Simulation summary

HSE06 predicts that As on Si's site next to B on Si's site in alpha-quartz SiO2 (P3221) (charge +1, spin 1/2, about C1 symmetry, nucleus: O with 1 B at 1.49 Å and 1 Si at 1.70 Å, with the most spin) (remark: HSE06, which gave the structure, may spread the hole too far) has an isotropic ¹⁷O hyperfine coupling a of -47.7 MHz, an axial ¹⁷O hyperfine coupling b (A∥ = a + 2b) of -91.1 MHz, a quadrupole coupling eQVzz/h of ¹⁷O of 8.92 MHz, a field-gradient asymmetry η of 0.77, a net spin on the atom (in its Voronoi cell) of 0.560 electrons and a net s spin on the atom (in its PAW sphere) of 0.010 electrons.

PBEsol on HSE06 geometries gives a molybdenum interstitial defect in monoclinic HfO₂ (P2₁/c, #14) (charge +3, spin 1/2, about C1 symmetry, nucleus: O with 1 Mo at 2.09 Å, 3 Hf at 2.10 to 2.28 Å and 1 O at 2.40 Å, 2.09 Å from the atom with the most spin) an isotropic ¹⁷O hyperfine coupling a of -4.18 MHz, an axial ¹⁷O hyperfine coupling b (A∥ = a + 2b) of -5.23 MHz, a quadrupole coupling eQVzz/h of ¹⁷O of -3.40 MHz and a net spin on the atom (in its Voronoi cell) of 0.035 electrons.

HSE06 predicts that zirconium-site titanium in monoclinic ZrO₂ (charge +2, spin 1, about C1 symmetry, nucleus: O with 3 Zr at 2.04 to 2.16 Å, 2.78 Å from the atom with the most spin) (remark: a lower, rearranged state exists) has an isotropic ¹⁷O hyperfine coupling a of -2.48 MHz, an axial ¹⁷O hyperfine coupling b (A∥ = a + 2b) of -2.61 MHz, a quadrupole coupling eQVzz/h of ¹⁷O of 0.74 MHz, a field-gradient asymmetry η of 0.38, a net spin on the atom (in its Voronoi cell) of 0.028 electrons and a net s spin on the atom (in its PAW sphere) of 0.001 electrons.

PBEsol on HSE06 geometries gives interstitial Al in α-Al2O3 (R-3c) (charge 0, spin 1/2, about C3 symmetry, nucleus: O with 4 Al at 1.83 to 2.02 Å, 3.67 Å from the atom with the most spin, mean of 3 alike) (remark: the state is in doubt) an isotropic ¹⁷O hyperfine coupling a of -6.35 MHz, an axial ¹⁷O hyperfine coupling b (A∥ = a + 2b) of -0.41 MHz, a quadrupole coupling eQVzz/h of ¹⁷O of 1.89 MHz and a net spin on the atom (in its Voronoi cell) of 0.003 electrons.